formula, space group, case, method, result
4H-silicon carbide, -, "fluorine at the carbon position neighboring phosphorus at the carbon position (F_C–P_C), 4H host, spin-1/2 pair with charge +1 on two quasi-cubic carbon sites, roughly C1 symmetry", r²SCAN on HSE06 geometries, net spin on all the C atoms 0.25 electrons; net spin on all the F atoms 0.06 electrons; net spin on all the P atoms 0.02 electrons; net spin on all the Si atoms 0.67 electrons
monoclinic hafnia, "P21/c, No. 14", "carbon at the oxygen position neighboring calcium at the hafnium position (C_O–Ca_Hf), 0 charge state, total spin 1, O site with 3 bonds to Hf averaging 2.08 Å, approximate point group C1", r²SCAN on HSE06 geometries, net spin on all the C atoms 1.24 electrons; net spin on all the Ca atoms 0.04 electrons; net spin on all the Hf atoms 0.21 electrons; net spin on all the O atoms 0.51 electrons
monoclinic zirconium dioxide, "P21/c, No. 14", "carbon at the oxygen position neighboring yttrium at the zirconium position (C_O–Y_Zr), S = 1/2 center of charge 0 and roughly C1 symmetry, on the O site coordinated by 3 Zr at 2.09 Å on average", PBEsol on HSE06 geometries, net spin on all the C atoms 0.63 electrons; net spin on all the O atoms 0.25 electrons; net spin on all the Y atoms 0.00 electrons; net spin on all the Zr atoms 0.12 electrons